Calculated properties

bare NiAl(110), surface Ni atom (bonded to 6 Al and 4 Ni, and to Si of the adsorbate; 0.1 Å below the adsorbate-free surface's top heavy atom) beside reacted Si2Cl6 (split into Cl5Si2 (on Ni) and Cl (on Al and Ni)), coverage 1.08 per nm² by r²SCAN+rVV10 (remark: other products may be lower) => minimum bond distance r<sub>min</sub>(Ni–Al) 2.43 Å, maximum Ni–Al bond length 2.51 Å, shortest Ni-Ni bond distance 2.81 Å, length of the longest nickel–nickel bond 2.95 Å, d(Ni–Si_ads) 2.18 Å